Calculated properties

Si: silicon with 1 B and 1 P added, and 4 Si removed, structure 279567; PBEsol; energy relative to the starting structure -0.23 eV
rhombohedral ScNdTe3 in #161; r²SCAN (remark: 4f moments left out); net magnetic moment μ 0.00 μB/atom
hexagonal AgRh6Ge3Sb in #187; r²SCAN; density ρ 10.26 g cm⁻³; decomposition energy (negative if stable) 44 meV atom⁻¹; energy of cohesion 4.94 eV/atom; N(E_F) 0.35 per eV per atom
TiS2 in P63mc; r²SCAN+D4; density ρ 3.12 g cm⁻³ [expt.: TiS2 (P-3m1): density 3.22 g/cm³ (293 K)]
orthorhombic La2NCl3 in #72; r²SCAN; average volume per atom 24.7 Å³ per atom
orthorhombic Pd8La2B in #38; r²SCAN; enthalpy of formation -0.66 eV/atom
NaAlF4 in Cmcm, element: Na, temperature: 600, vacancies: 2; PET-MAD corrected by r²SCAN, by classical dynamics; log₁₀ of the 600 K Na ionic conductivity σ (Na vacancy fraction 2%, may be an upper limit) -1.74 log₁₀ of S/cm
orthorhombic Cu2CsCl3 in #63; r²SCAN+rVV10; enthalpy of formation -1.21 eV/atom
FeCoGa2 in I4/mmm; r²SCAN; average volume per atom 12.2 Å³ per atom
SmIrSb in Pnma, (101) surface; RPBE; RPBE-calculated hydrogen adsorption energy ΔE_H* -0.48 eV
cubic CuRaSi in #198; r²SCAN; enthalpy of formation -0.23 eV/atom
tetragonal NiCoZrSi2 in #129; r²SCAN; net magnetic moment μ 0.00 μB/atom